DFT results

| crystal | system | functional | shortest bond from adsorbate As to surface Ir [Å] | largest change in As-H bond length on adsorption [Å] |
|---|---|---|---|---|
| AsH₃ on Ir(111) precovered with 0.25 ML O in fcc sites, (2×2) cell | intact molecule, surface coverage 0.98 nm^-2 | r2SCAN+rVV10 | 2.38 | -0.015 |